DFT results

Formula	Space group	Theory	Result
SbCl5	P21/c	r2SCAN+rVV10	average Bader volume per Sb atom 12.6 Å3; average Bader volume per Cl atom 29.8 Å3
Pd6AuBi2	No. 12	r2SCAN	minimum Pd–Pd interatomic distance 2.74 angstrom; distance between the nearest palladium and bismuth atoms 2.75 angstrom; distance between the nearest palladium and gold atoms 2.81 angstrom
Sr6MnIn(BO3)6	No. 2	HSE06	theoretical minimum vertical gap between the valence and conduction bands 3.02 eV
UAs2O6	No. 12	r2SCAN+rVV10	me* along b 6.1 m_e